Calculated properties

1. Sn2ZrPtTe2S2Se4, atomically thin sheet: DFT-r2SCAN mixing energy relative to isostructural SnPtTeSSe$_2$ and SnZrTeSSe$_2$ sheets 23.65 meV atom⁻¹